Computed values

r2SCAN + T-matrix and Boltzmann transport predicts that W on B's site in zinc-blende BP in F-43m (charge +1, 2 unpaired electrons, no free-carrier scattering) (remark: this method missed its lab check on dopants that give free carriers; leaves out scattering by the defect's spin or reorientation) has a lattice thermal conductivity at 300 K for a defect concentration of 1 × 10¹⁷ cm⁻³ of 465 W/mK, a lattice thermal conductivity at 300 K for a defect concentration of 1 × 10¹⁸ cm⁻³ of 429 W/mK, a lattice thermal conductivity κ_l (300 K, 1e19 defects/cm³) of 294 W/mK and a κ_ph (T = 300 K, N_def = 1 × 10²⁰ cm⁻³) of 106 W/mK.
r2SCAN with spin–orbit coupling predicts that Hf2PdSb3 in P-4m2 (r2SCAN structure) has a specific Sharvin conductance, (001) plane of 0.166 ×10¹⁵ S/m², a specific Sharvin conductance, (100) plane of 0.436 ×10¹⁵ S/m², a specific Sharvin conductance, (110) plane of 0.386 ×10¹⁵ S/m², a specific Sharvin conductance, (101) plane of 0.408 ×10¹⁵ S/m² and a specific Sharvin conductance, (111) plane of 0.375 ×10¹⁵ S/m².